Computed values

Compound & Symmetry & System & Method & Remark & ΔE_sub [eV] \\
\hline
γ2-Mn5Al8 & R3m & In substituting for Al (next to 8 Al and 3 Mn), 1 in 16 & HSE06 & doubtful & 0.52 \\
Zr3Fe & Cmcm & Ru substituting for Fe, 1 in 6 & r2SCAN & - & -1.21 \\